- zinc blende MgS: DFT (r2SCAN) cohesive energy per atom 3.98 eV per atom; vs measured: MgS (Fm-3m): cohesive energy = 739 kJ/mol (heats of formation)
- cubic Na₂O [Fm3̄m, No. 225], based on the r2SCAN crystal structure: AFQMC cohesive energy per atom 3.06 eV per atom; vs measured: cohesive energy = 3.03 eV per atom (heats of formation)
- monoclinic Cs₂CO₃ [P2₁/c, No. 14]: r²SCAN+rVV10 (remark: it relaxed far from the starting structure) cohesive energy per atom 4.91 eV per atom
- pyrite-type SiAs₂ [Pa3̄, No. 205]: DFT (r2SCAN) cohesive energy per atom 3.43 eV per atom
- CsCl-type CsI, geometry optimized at the r²SCAN+rVV10 level: AFQMC cohesive energy per atom 2.89 eV per atom; vs measured: cohesive energy = 124.7 kcal/mol
- carlinite (Tl₂S): r²SCAN+rVV10 cohesive energy per atom 3.01 eV per atom; vs measured: Tl2S (R-3): cohesive energy = 2.52 eV per atom (heats of formation)
- α-NiS [P63/mmc]: r²SCAN+rVV10 cohesive energy per atom 4.50 eV per atom; vs measured: NiS (millerite, R3m): cohesive energy = 4.12 eV per atom
- Hf5Sn3 [P63/mcm]: DFT (r2SCAN) cohesive energy per atom 5.63 eV per atom